formula & symmetry & case & functional & remark & result \\
\hline
gaseous MnCp(CO)(SMe2) & - & name: carbonyl(cyclopentadienyl)(dimethyl sulfide)manganese & B2GP-PLYP-D3(BJ)//ωB97X-D3(BJ) & spin-contaminated & relative electronic energy of the quintet state (triplet = 0) 0.41 eV \\
diamond cubic Si & Fd-3m & Ga on Si's site next to interstitial Ni, net spin 1 μB at charge 0 and 0 μB at charge -1 & DFT (r2SCAN) & such values missed their lab check & emission bandwidth at 0 K for electron capture by a center of charge 0 0.08 eV; luminescence band width at 0 K for capture of a hole by the defect with charge -1 0.07 eV \\
a-In–Ga–Zn–O with cation ratio In:Ga:Zn = 2:3:1 & - & O atom (bonded to 1 Ga and 2 Zn at 1.82 to 1.98 Å), defect-free, quenched sample 5 & r2SCAN with semicore states & such values missed their lab check; a learned potential made the glass & C_Q(¹⁷O) 5.42 MHz \\
reaction Hf(HN(CH3)2)(N(CH3)2)2Cp(NH)* → Hf(N(CH3)2)2Cp(NH)* + HN(CH3)2* on Hf/N-terminated HfN(100) & - & - & rev-vdW-DF2 & this method puts whole depositions too far uphill & ΔE$_{r}$ (each adsorbed species calculated separately) -0.72 eV \\
one C atom on a suspended h-BN monolayer with an SW defect & - & the relaxed defect's two sides differ, and one is called the upper, at the transition state for passing through & r2SCAN+rVV10 & bonds of the sheet break open; the atom heals the defect & ΔE$_{def}$ of the membrane 6.38 eV; total spin moment M$_{s}$ 2 μ_B; size of the largest atomic magnetic moment antiparallel to the main moment, integrated over its PAW sphere 0.34 μ_B; largest local magnetic moment (magnitude, within the PAW sphere) 0.78 μ_B \\
In-Zn-O in the amorphous phase (In:Zn at. ratio 5:1) & - & O atom (bonded to 3 In at 2.00 to 2.12 Å), defect-free, quenched sample 6 & r2SCAN with semicore states & such values missed their lab check; a learned potential made the glass & C_Q(¹⁷O) 3.65 MHz \\
In-Zn-O in the amorphous phase (In:Zn at. ratio 1:1) & - & O atom (bonded to 3 In and 1 Zn; 2.93 Å from the defect) at an O vacancy holding one H (charge +1; as H on metal; the missing O was bonded to 2 In and 2 Zn; nearest metals Zn at 1.9 Å, In at 2.1 Å, Zn at 2.6 Å, In at 3.0 Å and In at 3.6 Å) & HSE06 on r2SCAN geometries & such values missed their lab check; a learned potential made the glass; the sign means little, as η is near 1 & C_Q(¹⁷O) -2.23 MHz \\
wurtzite GaN & P6$_{3}$mc, hexagonal & interstitial Rh (Rh$_{i}$), charge 0, spin 1/2, about C1 symmetry, nucleus: Ga with 4 N at 1.85 to 1.95 Å, 3.52 Å from the atom with the most spin & PBEsol on HSE06 geometries & the isotropic part lacks core polarization & ⁶⁹Ga isotropic hyperfine coupling 62.2 MHz; anisotropic part (A∥ − a$_{iso}$)/2 of the ⁶⁹Ga hyperfine interaction 6.86 MHz \\
the reaction Pt(CH3)3(Cp)* → Pt(CH3)3* + (Cp)* on Si-terminated PtSi(011) (axes b < a < c) precovered with 2.5 H per nm² & - & 1.58 nm² cell & RPBE//rev-vdW-DF2 & the path may rise further; any barrier to entering the layer is left out; only an estimate, as no saddle converged & TS energy vs. gas-phase reactant 0.59 eV \\
outward F diffusion at W(100) & - & 1.2 F atoms/nm², from its most stable site up to 2.15 Å deep to that on the surface & BEEF-vdW on rescaled rev-vdW-DF2 geometries & not checked against measurements & E$_{a}$ (overall, without ZPE) 0.34 eV \\
gaseous RuF3 & - & name: ruthenium trifluoride & G0W0@ωB97X-D3(BJ)//ωB97X-D3(BJ) & not checked against measurements & BE of occupied level 1 (levels counted from the highest, degeneracies grouped) 10.9 eV; BE of occupied level 2 (levels counted from the highest, degeneracies grouped) 11.7 eV; BE of occupied level 3 (levels counted from the highest, degeneracies grouped) 12.1 eV; BE of occupied level 4 (levels counted from the highest, degeneracies grouped) 12.3 eV; BE of occupied level 5 (levels counted from the highest, degeneracies grouped) 12.5 eV; BE of occupied level 6 (levels counted from the highest, degeneracies grouped) 13.8 eV \\
Ru & P6$_{3}$/mmc, hexagonal & substitutional Ca impurity (CaRu) & DFT (r2SCAN) & not checked against measurements & Ca defect formation energy (reference: elemental bulk Ca) 2.59 eV \\
gas-phase reaction MoO2(acac)2 + SiH3NHSiH3 → MoO2(N(SiH3)2)(acac) + Hacac & - & second reactant: a molecular model of an imide bridge; surface modeled: silicon nitride; Hacac: acetylacetone (enol), acac: acetylacetonate & r2SCAN-D4//ωB97X-D3(BJ) (ωB97X-V for some structures) & not checked against measurements; the saddle lies below the separated products & enthalpy of the singlet transition state relative to the separated reactants at 298 K 12.0 kJ mol⁻¹ \\
Ta in place of one Si atom 1.9 Å below the Co/Si-terminated CoSi2(110) surface & - & - & RPBE on rescaled rev-vdW-DF2 geometries & the same calculation in rev-vdW-DF2 missed its lab check on pure metals & E$_{sub}$ (Ta replacing Si, solid Ta and Si as references) 0.26 eV; E$_{segr}$ from a like site at 3.8 Å depth to this site (negative if exothermic) -0.20 eV \\
gaseous GeCl2(NHMe2) & - & name: dichloro(dimethylamine)germanium & binary-encounter-Bethe (BEB) theory on G0W0 levels//ωB97X-D3(BJ) & not checked against measurements & k$_{ion}$ (Maxwellian electrons, k$_{BT}$ = 2 eV) 6.2e-16 m³/s; k$_{ion}$ (Maxwellian electrons, k$_{BT}$ = 3 eV) 4.8e-15 m³/s; k$_{ion}$ (Maxwellian electrons, k$_{BT}$ = 5 eV) 3e-14 m³/s; k$_{ion}$ (Maxwellian electrons, k$_{BT}$ = 10 eV) 1.5e-13 m³/s \\
the aqueous cleavage of the Sc-N bond of Sc(OH)2(H2O)-NHSc(OH)2(H2O) (a cluster model of ScN) by HF2⁻ & - & 3 further explicit waters, etchant at 1 mol/L, a path on which the metal first binds the new group & ωB97M-V/SMD//B3LYP-D4 & this method missed its lab check; includes the metal's uptake of water; the metal may hold too few waters; forms with a further bridge, which can be much lower, were left out & G$_{rel}$ of the product complex (25 °C, reference: infinitely separated reactants) -203.3 kJ mol⁻¹ \\
wurtzite ZnO & - & Ir dopant on a Zn site (IrZn), charge 0, spin 3/2, about C3v symmetry, nucleus: O with 3 Zn at 1.96 to 1.97 Å and 1 Ir at 2.13 Å, 2.13 Å from the atom with the most spin & r2SCAN on HSE06 geometries & in a test radical the isotropic part was over 25% off the all-electron value & isotropic part of the ¹⁷O hyperfine tensor -20.4 MHz; ¹⁷O anisotropic HFCC A$_{aniso}$ (A∥ = A$_{iso}$ + 2A_aniso) -3.03 MHz \\
SiO$_{2}$ (amorphous, surface OH: 4.1 nm⁻²) & - & band of the Si-O stretch of O bonded to Hf and Si (mixed with the Hf-O stretch of O bonded to Hf and Si; motion of the slab's own bonds; one mode per cell) at the reacting site before the step O-H* + O-HfBr3* → (O)2HfBr2* + HBr (earlier: HfBr4 binds at O-H and loses Br as HBr), 1.5 nm² cell & rev-vdW-DF2 & such values missed their lab check in r2SCAN+rVV10; one small patch, and a learned potential made the glass & harmonic normal-mode frequency 1044 1/cm \\
P-substituted γ-InSe (R3m, 2% P on the Se site, 3.4×10²⁰ cm⁻³) & - & bulk layered crystal, periodic array of neutral dopants, site beside 3 In (in its layer's lower half, along z), at the undoped r2SCAN+rVV10 lattice, site symmetry 3m, no spin-orbit coupling & LAK on r2SCAN+rVV10 geometries & not checked against measurements; another form is close in energy, and other methods may prefer it & Fermi energy below the valence band edge for jellium doping of the pure host to the same hole density 0.237 eV \\
otherwise uncovered (110) surface of GaAs & - & reaction H2(g) + Cl* → H* + HCl(g) (exchange with a surface group; the molecule's H atom bonds to the surface group's Cl atom, and the rest of the molecule stays on the surface) at a surface Ga atom, a neighbouring As bears H, 1.35 nm² cell & r2SCAN+rVV10 & - & ΔZPE_ads before reaction 0.07 eV; ZPE contribution to the overall reaction energy, with reactants and products both at infinite separation 0.06 eV \\
In-Ga-O in the amorphous phase (In:Ga at. ratio 1:5) & - & Ga atom (bonded to 4 O; 3.68 Å from the defect) at an O vacancy holding one H (charge +1; as H on metal; the missing O was bonded to 1 In and 2 Ga; nearest metals Ga at 1.9 Å, Ga at 2.1 Å, In at 2.2 Å, Ga at 3.6 Å and Ga at 3.6 Å) & DFT (r2SCAN) & not checked against measurements; a learned potential made the glass; without the cell's charged background, about 0.2 eV higher per unit of positive charge; with the core hole its sign may differ & Ga 1s BE shift (initial state only) vs. mean Ga BE of the defect-free film 0.16 eV; initial-state contribution to the Ga 1s binding energy shift, referenced to the same atom with no defect present 0.15 eV \\
amorphous In-Ga-Zn oxide (In:Ga:Zn = 2:1:3) & - & In atom (bonded to 5 O at 2.06 to 2.24 Å), defect-free, quenched sample 4 & LAK on r2SCAN geometries & such values missed their lab check, which had only other elements; a learned potential made the glass & indium-115 quadrupolar coupling C_Q -270 MHz \\
tetragonal P4mm BaTiO$_{3}$ (001) grown on a SrO-terminated SrRuO$_{3}$(001) bottom electrode and capped with a Pd(001) top electrode, in short circuit & - & 17 cation planes thick, ending in TiO2, cubic perovskite SrRuO3 and fcc Pd strained to fit the film, abrupt single-domain model, polarized away from the top interface, reached by spontaneous reversal from the opposite polarity, planes counted from the interface that the polarization points away from & r2SCAN+rVV10 & not checked against measurements & average Bader charge of the cations in cation plane 1 2.19 e; average Bader charge of the cations in cation plane 2 1.57 e; average Bader charge of the cations in cation plane 3 2.29 e; average Bader charge of the cations in cation plane 4 1.56 e; average Bader charge of the cations in cation plane 5 2.29 e; average Bader charge of the cations in cation plane 6 1.56 e \\
amorphous In-Ga-Zn oxide (In:Ga:Zn = 4:1:1) & - & In atom (bonded to 6 O at 2.09 to 2.40 Å), defect-free, quenched sample 6 & r2SCAN with semicore states & such values missed their lab check, which had only other elements; a learned potential made the glass & indium-115 quadrupolar coupling C_Q 204 MHz \\
In–As bond oxidation in In(OH)$_{2}$(H$_{2}$O)-AsH$_{2}$ (InAs cluster model) by aqueous H$_{2}$O$_{2}$ & - & 3 further explicit waters, etchant at 1 mol/L, multistep oxidation & LC-ωPBE-D3(BJ)/SMD//B3LYP-D4 & this method missed its lab check; the metal has fewer neighbors than in many solids, so may react far more easily than its film; the metal may hold too few waters; ωB97M-V's barriers on metals are below measured ones & log10(k$_{Eyring}$/s⁻¹) per bond at 25 °C with 1 mol/L etchant -11.0 \\
reaction Ni(EtCp)2* → Ni(cyclo[C(CHCH3)CHCHCHCH])(EtCp)* + H* on Al/Ni-terminated NiAl(110) precovered with 1.8 CH3CH(CH2)CH3 per nm² & - & 1.64 nm² cell & harmonic transition-state theory on r2SCAN+rVV10//rev-vdW-DF2 & the same calculation in rev-vdW-DF2 missed its lab check on clean surfaces' barriers; any barrier to entering the layer is left out; may be too fast, as any rise to the separated fragments isn't counted & log10 of the unblocked reaction probability per gas-surface encounter at 300 °C (no blocking by the layer) -6.6 \\
gaseous HfMeCl2 & - & name: dichloro(methyl)hafnium & binary-encounter-Bethe (BEB) theory on G0W0 levels//ωB97X-D3(BJ) & not checked against measurements & k$_{ion}$ (Maxwellian electrons, k$_{BT}$ = 2 eV) 5.9e-16 m³/s; k$_{ion}$ (Maxwellian electrons, k$_{BT}$ = 3 eV) 4.1e-15 m³/s; k$_{ion}$ (Maxwellian electrons, k$_{BT}$ = 5 eV) 2.4e-14 m³/s; k$_{ion}$ (Maxwellian electrons, k$_{BT}$ = 10 eV) 1.2e-13 m³/s \\
Al$_{2}$O$_{3}$ (amorphous, surface OH: 7.2 nm⁻²) & - & band of the Al-O stretch of O bonded to two Al and Hf (one mode per cell) at the reacting site after the step O-H* + HfCl4 → O-HfCl3* + HCl, 1.1 nm² cell & DFT (PBEsol) & not checked against measurements; one small patch, and a learned potential made the glass; other bonds also changed, which the equation doesn't show; the product may have lower forms & infrared intensity per cell for polarization perpendicular to the surface 110 km/mol \\
Au atom inserted into amorphous W$_{50}$Si$_{20}$N$_{30}$ & - & relaxed from the largest voids, mean over sites & RPBE on r2SCAN geometries & not checked against measurements; a learned potential made the glass; an estimate, as the glass settled further at some sites & solution energy with respect to elemental bulk Au 1.32 eV \\
wurtzite-structure ZnO with 25% of its cation sites occupied by Be & - & (0001) film at +2% biaxial strain, one quasi-random Zn36Be12O48 cell, uniform polarization reversal through the layered hexagonal structure & r2SCAN+rVV10 & - & transition-state volume per cation 20.58 Å^3; axial ratio c/a at the transition state 1.520; calculated E$_{g}$ (at the transition state) 2.16 eV \\
bare θ-TaN(0001), ending in Ta & - & surface Ta atom (bonded to 3 N, and to Cl of the adsorbate; level with the adsorbate-free surface's top heavy atom; one of 5 alike) beside reacted HfCl4 (split into Cl2Hf (on Ta) and 2 × Cl (on Ta)), coverage 1.12 per nm² & r2SCAN ΔSCF on r2SCAN+rVV10 geometries & its lab check passed, but had no case like this; the surface is metastable, as it has a lower form; other products may be lower & tantalum 4f7/2 core-electron binding energy shift (ΔCEBE) from the same level in the substrate -0.75 eV; initial-state component of the Ta 4f7/2 binding energy shift with respect to the substrate line -0.32 eV; final-state contribution to the Ta 4f7/2 core-level shift relative to the substrate peak -0.43 eV \\
excess oxygen atom in a-Ru$_{50}$Ti$_{50}$ & - & in one cell, at the most stable site, with nearby atoms Ti 1.99, Ti 2.04, Ti 2.06, Ti 2.07, Ru 2.15 Å away & DFT (r2SCAN) & a learned potential made the glass & vibration frequency of the softest of the three oxygen modes in a static host 299 1/cm; vibrational wavenumber of O in the frozen host (intermediate of three modes) 448 1/cm; highest of the three O vibrational frequencies with host atoms fixed 513 1/cm \\